Calculations on the (11-20) facet of AlInSb₂ (No. 160) (film 11.2 angstroms in thickness) with HSE06@PBE yield an ionization potential of 4.96 eV. Calculations on Cl substituting for O (4-fold site) in BaCaRu2O8 (P-1) (1 in 24) with HSE yield a calculated largest gap near EF of 2.070 eV, a calculated highest occupied to lowest unoccupied eigenvalue gap of 2.070 eV, a total spin magnetic moment of the cell of 11 Bohr magnetons and a maximum site-projected spin moment of 0.945 Bohr magnetons. With HSE, we obtain for the (110) facet of AgGd₂Zn (No. 123) (film 5.1 angstroms in thickness) a work function of 3.30 eV. Calculations on the (10-10) facet of AlInPt₄Y₂ (No. 164) (film 7.7 angstroms in thickness) with HSE (remark: doubtful) yield a density of states within about 0.2 eV of the Fermi energy of 0.381 states/eV per atom. Calculations on the (100) facet of CuNb₂Si₂ (No. 71) (film 3.7 angstroms in thickness) with PET-OMAD-S (machine-learned potential) yield an E_surf of 2.46 J/m². With r²SCAN, we obtain for a neutral vanadium antisite on the Ti site (site 2 of 4) in N₆Ti₄VZr (No. 1) (36-atom supercell) a density of states within about 0.4 eV of the Fermi energy of 0.409 states/eV per atom. Calculations on In2Ag12AlGa (I4/mmm) with rVV10 yield an E_form of -0.01 eV/atom. Calculations on the (110) surface of BaSr4Ca8 (C2/m) (15.5 Å film) with HSE12 yield a density of states within about 0.2 eV of the Fermi energy of 0.902 states/eV per atom. With r2SCAN+rVV10, we obtain for Nb at the Mo position (Nb_{Mo}) in MoTa₃W₂ (No. 156) (1/6 substitution) a density of states within about 0.4 eV of the Fermi energy of 0.744 states/eV per atom. Calculations on a (0001)-oriented film of CrCu₃Pd₃ (thickness: approx. 11 Å, indexing: ordered cell, substitution: V for outermost Cr) with HISS (remark: doubtful: the cells may be in different spin or electronic states, so their differences needn't come from the stated change) yield a magnetization M of 0.52 Bohr magnetons per atom. With r2SCAN+D3(BJ)-ATM, we obtain for I at the Br position (I_{Br}) in BrInO₄Sb₂ (No. 123) (1/4 substitution) a substitution energy of 0.72 eV. Calculations on CaIrGa3 (I4mm) with optB88-vdW yield a density of states within about 0.2 eV of the Fermi energy of 0.478 states/eV per atom. With r2SCAN+SOC, we obtain for neutral interstitial B (Bᵢ) in BiSc₄SeTe₂ (No. 10) (pure-element reservoirs, 32-atom supercell) (remark: doubtful: it includes the strain energy of another functional's geometry) a formation energy of 2.31 eV. With GGA-PBEsol, we obtain for the (010) surface of Na2Cu2ZrS4 (C2/m) (5.5 Å film) an EA of 3.31 eV. Calculations on Zr substituting for Ti in BaSrTiSe4 (P21/m) (1 in 4) with mBEEF (remark: doubtful: it includes the strain energy of another functional's geometry) yield a substitution energy of -0.39 eV. With r²SCAN, we obtain for Al at the Hg position (Al_{Hg}) (site 2 of 2) in CdHg₃Te₄ (No. 115) (1/12 substitution) an a-axis lattice constant of 4.653 Å, a unit cell dimension c of 13.09 Å, a ⟨dNN⟩ (dopant site, 4-fold coordination) of 2.672 Å and a change in average atomic volume of -0.083 %.